Calculated properties

Crystal, Space group, Theory, L* (CIELAB colour), CIELAB a*, Yellowness (b*), Chroma C*
HfTi3Rh2, P4mm, r2SCAN meta-GGA, 82, -2, 5, 5
Sn2AuIrLa, P4/nmm, r2SCAN meta-GGA, 74, 0.00, 5, 5
TaV2Mo3, P4/mmm, r2SCAN meta-GGA, 81, -2, 1, 2
Rh2NiMg6, P42/mnm, r2SCAN meta-GGA, 77, 0.00, 4, 4
SnCu2Zr2, P4/mbm, r2SCAN meta-GGA, 76, 0.00, 0.00, 0.00
Ru5Zr4Ca, P4/mmm, r2SCAN meta-GGA, 73, 5, -3, 5
MgPdIn5, P4/mmm, r2SCAN meta-GGA, 93, -1, 3, 3
GaCuIrBa, R3m, r2SCAN meta-GGA, 77, 1, 2, 2
Zn13Au3, Amm2, r2SCAN meta-GGA, 94, -1, 3, 3
Pd2AuGa, P4/mmm, r2SCAN meta-GGA, 84, -1, 6, 6
In2AgHf, P4/mmm, r2SCAN meta-GGA, 80, -4, 3, 4
Ti2CBi, R-3m, r2SCAN meta-GGA, 79, 1, 7, 7
NaNiC2O6, R-3, r2SCAN+U, 27, 9, -7, 11
Al7Ga5, C2/m, r2SCAN meta-GGA, 98, 0.00, 0.00, 0.00
Pt6SrB2, P6/mmm, r2SCAN meta-GGA, 76, 0.00, -2, 2
TiNi2Au, Pmmn, r2SCAN meta-GGA, 80, 3, -5, 6
Y5IrPd2, Pbam, r2SCAN meta-GGA, 76, 1, 17, 17
Y2Pd4Ga3Ge, P-4m2, r2SCAN meta-GGA, 81, 1, 12, 12
Ca3Au, Pnma, r2SCAN meta-GGA, 86, -1, 5, 5
SnAgSc, P63mc, r2SCAN meta-GGA, 77, 3, 4, 5
Pt2AuZn8, Immm, r2SCAN meta-GGA, 87, 0.00, 14, 14
AlCuPtHf, F-43m, r2SCAN meta-GGA, 72, 10, 5, 11
GaMnV, P63/mmc, r2SCAN meta-GGA, 77, -1, 5, 5
Sc2CAs, P63/mmc, r2SCAN meta-GGA, 75, -4, -2, 4
La4NiGa3, Pmm2, r2SCAN meta-GGA, 80, -2, 2, 3
Ag3Ga8Al2, C2/m, r2SCAN meta-GGA, 91, 0.00, 0.00, 0.00
NiAcSbH, P3m1, r2SCAN meta-GGA, 62, 0.00, -6, 6
Au2Nb4Ta3, C2/m, r2SCAN meta-GGA, 82, 0.00, 4, 4
Zn2Pd3Ca, P6/mmm, r2SCAN meta-GGA, 83, -4, 2, 5
RuCrCaP2, I-4m2, r2SCAN meta-GGA, 72, 2, 2, 3
GaCd2Pt3, R-3m, r2SCAN meta-GGA, 81, -2, 6, 6
NbRuAs, Pnma, r2SCAN meta-GGA, 80, -1, 2, 2